Calculated properties

r²SCAN run on TaFeNi2 [P4/mmm] finished: interband ε2 (3 eV) = 27, interband ε2 (5 eV) = 9.8
HSE run on Co2K2O6Pt [C2/m] finished: calculated band gap = 3.93 eV